DFT results

At the hybrid DFT (HSE06) level, NaLuO2 (space group I4_1/amd) shows a magnetic moment of 0.00 μB per atom. According to r²SCAN+rVV10, Ba3Ca3GaBi2 (space group P-62m) has a magnetic moment of 0.11 μB per atom. According to hybrid DFT (HSE06), Y2Cu2TeSe3 (space group Cm) has a magnetic moment of 0.00 μB per atom. At the DFT (r2SCAN) level, Li4CaAs2 (space group P6_3/mmc) shows a magnetic moment of 0.00 μB per atom.